{"compound": "LuAu2In", "space_group": "Fm-3m", "system": "Pd substituting for Au, 1 in 16", "method": "PBE", "density of states N(E) averaged over approximately E_F ± 0.4 eV [states/eV per atom]": 0.390}